First-principles data

Formula	Symmetry	Case	Functional	Remark	Result
bare Cu(111)	-	RuO4 adsorbed on a full inhibitor layer of hexanethiol (bound by HexSH → C6H13S* + ½ H2; 6.1 per nm²), less one molecule per cell,, 1.48 nm² cell	optB88-vdW//r2SCAN+rVV10	not checked against measurements	molecular adsorption energy (negative if bound) -2.54 eV
amorphous In-Ga-Zn oxide (In:Ga:Zn = 1:2:1)	-	O atom (neighbours Ga at 1.84 Å (which has 4 O), Ga at 1.92 Å (4 O), Zn at 2.03 Å (4 O); 2.14 Å from the defect) at an O vacancy (charge 0; the missing O was bonded to 1 In, 2 Ga and 1 Zn; nearest metals Ga at 1.6 Å, In at 1.7 Å, Ga at 2.1 Å, Zn at 2.5 Å and Zn at 3.6 Å)	HSE06 on r2SCAN geometries	such values missed their lab check; a learned potential made the glass	quadrupole coupling C_Q of ¹⁷O 6.12 MHz; field-gradient asymmetry η 0.62
Mg-substituted wurtzite BeO (8.33% cation-site substitution)	-	stress-free, one quasi-random Be44Mg4O48 cell	r2SCAN+rVV10	-	density 3.042 g/cm³; effective polar phonon frequency (perpendicular to c) 689 cm-1; effective polar phonon frequency (along c) 638 cm-1
SiCl2F2 adsorbed on Si-terminated t-WSi2(112)	-	-	rev-vdW-DF2	-	zero-point energy change on adsorption 0.02 eV; net Bader charge on the adsorbate -0.05 e; work function change on adsorption (one adsorbate per 1.24 nm²) 0.07 eV; highest harmonic wavenumber of the adsorbate 943 cm-1
a free-standing (011) film of 8 cation layers cut from polar orthorhombic (Pca21) ZrO2	-	polar axis c, with 1 × (O replaced by 2 Cl) on each face per 38 Å² cell, faces named by its polarization as cut	one-shot HSE06 on r2SCAN+rVV10 orbitals and geometries	not checked against measurements; the film left that phase as it relaxed, and what it became depends on the search	excess energy per surface area (mean of both faces, relative to the crystal and free HCl and H2O at 0 K) 0.542 J/m²; energy relative to the bulk monoclinic (P21/c) phase and free HCl and H2O at 0 K 222.3 meV per cation
cubic BAs	F-43m	Zn on B's site, charge -1, atom: As with 3 B at 2.05 Å and 1 Zn at 2.27 Å, 2.3 Å from the defect	r2SCAN ΔSCF	such values missed their lab check	core-level As 3d binding-energy shift (relative to the perfect crystal) -1.11 eV; initial-state part of the As 3d shift (relative to the perfect crystal) -1.10 eV; final-state (screening) part of the As 3d shift (relative to the perfect crystal) -0.01 eV
isolated Cu_ad on Rh(111) with a 1/4 ML S adlayer	-	-	transition-state theory on RPBE with PBEsol's prefactor	not checked against measurements; the added element's arrangement is assumed	rate per path of hopping in the easiest direction (25 °C) 3.2e+08 s⁻¹; rate per path of hopping in the easiest direction (100 °C) 1.8e+09 s⁻¹; rate per path of hopping in the easiest direction (250 °C) 1.2e+10 s⁻¹; rate per path of hopping in the easiest direction (400 °C) 3.5e+10 s⁻¹
glassy InGaZnO4	-	In atom (bonded to 5 O; 2.91 Å from the defect) at an O vacancy (charge 0; the missing O was bonded to 3 In and 1 Zn; nearest metals In at 1.3 Å, In at 2.1 Å, Zn at 2.2 Å, In at 2.9 Å and Ga at 3.0 Å)	LAK on r2SCAN geometries	such values missed their lab check, which had only other elements; a learned potential made the glass	quadrupole coupling C_Q of ¹¹⁵In -307 MHz
gaseous ReO3Me	-	name: methyltrioxorhenium	binary-encounter-Bethe (BEB) theory on Hartree-Fock orbitals with an ωB97M-V threshold	not checked against measurements; Hartree-Fock's electronic state may differ from DFT's	total electron-impact ionization cross section at 100 eV 9.93 Å²; total electron-impact ionization cross section at 200 eV 8.57 Å²; total electron-impact ionization cross section at 500 eV 5.37 Å²; total electron-impact ionization cross section at 1000 eV 3.35 Å²
regular network O atom close to the interface of amorphous HfO2 on amorphous In3GaZn2O8	-	2.8 Å into the amorphous In3GaZn2O8 from interface 2, total charge +1, reaction: O-H → H on another O, sought towards the channel's middle	r²SCAN	one path at one site in one model; an end point may not be fully relaxed; the start is hardly a minimum; the products have a lower arrangement; not checked against measurements	reaction energy (final less initial state) -0.43 eV
cleavage of SiFCH3* into CH3* and SiF* on IrSi(011) terminated by Si (axis convention b < a < c)	-	-	rev-vdW-DF2	this method missed its lab check	activation barrier from the adsorbed reactant 0.90 eV
gas-phase reaction Y(MeCp)3 + H2O → Y(MeCp)2(OH) + MeCpH	-	-	PBE0-D3(BJ)	-	magnitude of the transition state's imaginary frequency 1039 cm-1; O-H distance in the transition state (breaking bond) 1.334 Å; Y-C distance in the transition state (breaking bond) 3.590 Å; C-H distance in the transition state (forming bond) 1.324 Å; Y-O distance in the transition state (forming bond) 2.211 Å
electron-induced dipolar dissociation (DD) of an isolated AgI molecule into Ag⁺ and I⁻	-	-	B2GP-PLYP-D3(BJ)//ωB97X-D3(BJ)	not checked against measurements	thermochemical threshold energy at 0 K 7.01 eV
cuprite Cu2O	-	substitutional Sn impurity at the Cu site	HSE	-	highest stable charge 1 e
quartz (SiO2)	#154	substitutional Re impurity at the Si site, charge -1, spin 2, about C2 symmetry, nucleus: O with 1 Si at 1.57 Å and 1 Re at 1.95 Å, 1.95 Å from the atom with the most spin, mean of 2 alike	HSE	the ground state is unsure	isotropic ¹⁷O hyperfine coupling a -4.49 MHz; axial ¹⁷O hyperfine coupling b (A∥ = a + 2b) 2.38 MHz; quadrupole coupling eQVzz/h of ¹⁷O -3.98 MHz; field-gradient asymmetry η 0.16; net spin on the atom (in its Voronoi cell) 0.175 electrons; net s spin on the atom (in its PAW sphere) 0.002 electrons
Sr-Ti co-doped wurtzite AlN with 25% Sr and 25% Ti on the cation sites	-	stress-free, one quasi-random Al24Sr12Ti12N48 cell	HSE	the same calculation in r2SCAN+rVV10 missed its lab check	optical permittivity perpendicular to c 5.28; optical permittivity along c 5.34
gas-phase reaction Rh(hfac)(CO)2 → Rh(hfac)(CO) + CO	-	hfac: hexafluoroacetylacetonate	r2SCAN+rVV10//PBE0-D3(BJ)	not checked against measurements	reaction enthalpy at 298 K 244.8 kJ/mol
a-Al2O3 with an OH site density of 7.2 sites/nm²	-	reaction [C8H17S]* + Mo(CO)6 → [C8H17S]Mo(CO)5* + CO at a full inhibitor layer of 1-octanethiol (bound by OctSH + OH* → C8H17S* + H2O; 4.5 per nm²), less one molecule per cell,, 1.11 nm² cell, gas at 10 Pa	transition-state theory on r2SCAN+rVV10	not checked against measurements; an unconfirmed saddle; one patch of a glass that a learned potential made; the slab has a lower form; with estimated vibrations	Arrhenius activation energy of the reaction from the adsorbed state (250 °C) 2.52 eV; log10 of the prefactor of the reaction from the adsorbed state in s⁻¹ (250 °C) 12.3; log10 of the rate constant of the reaction from the adsorbed state in s⁻¹ (250 °C) -12.0; log10 of the reverse rate constant in s⁻¹ (250 °C) 0.2; log10 of the reaction probability per collision (250 °C) -24.9
organosilicate glass (SiCOH) with CH3/Si = 1 (Si22C22O33H66 model)	-	reaction Si-CH3 + NH3 → Si-NH2 + CH4 of one molecule with one Si-CH3 bond, at one 1.84 Å bond picked for a low transition state, with the attacked Si bonded to 3 O and 1 C, and the leaving C to 3 H and 1 Si at angles of 110°, 111° and 113° to the bond	PBE0-D3(BJ) on r2SCAN+rVV10 geometries	not checked against measurements; the glass is a bond-switching model	energy of the molecule beside the bond before it reacts (relative to the free gas and the empty glass) -0.11 eV
Zn-Zr co-doped wurtzite AlN with 8.33% Zn and 8.33% Zr on the cation sites	-	(0001) film at +3% biaxial strain, one quasi-random Al40Zn4Zr4N48 cell, single domain	r2SCAN+rVV10	not checked against measurements	elastic constant C11 315 GPa; elastic constant C12 108 GPa; elastic constant C13 112 GPa; elastic constant C33 240 GPa; elastic constant C44 117 GPa
gas-phase reaction IrCl2(NH2)⁻ → IrCl2 + NH2⁻	-	-	ωB97M-V//ωB97X-D3(BJ)	not checked against measurements	dissociation energy at 0 K 4.35 eV
monoclinic Ga2O3	-	substitutional Hg impurity at the Ga site, on the Ga site with 6 O neighbours at a mean 2.00 Å, net spin 1 μB at charge 0 and 0 μB at charge -1	HSE	such values missed their lab check	emission width at 0 K (electron capture at charge 0) 0.49 eV
V_O + N near the interface of a-Al2O3 on a-InGa3Zn2O8	-	4.9 Å into the amorphous InGa3Zn2O8 from interface 1	TASK	one site in one model; the glass itself may hold the carrier; includes a wider rearrangement of the stack; the same calculation in HSE06 missed its lab check	transition level above valence band of amorphous InGa3Zn2O8 (+3/+2) 0.52 eV; transition level above valence band of amorphous InGa3Zn2O8 (+2/+1) 0.90 eV
cubic Y2O3	Ia-3	Al migration by the vacancy mechanism, path: the lowest for long-range travel, on Y's site, paired with a vacancy of Y, charge -3	GGA-PBEsol	not checked against measurements	migration barrier 2.12 eV